Calculated properties

A (10-10) slab of RuAl<sub>6</sub>Ge<sub>2</sub> [P-62m] was studied in r²SCAN, where its workfunction equals 3.97 eV.
Within a photodiode's simulation (drift-diffusion, with HSE06's gap and AMSET on r²SCAN's bands), Ga3AlO6 [Cm] is found to have a photodiode saturation current density of 2462.1 A/cm² and a photodiode quantum efficiency (QE) at 193 nm of 100 %.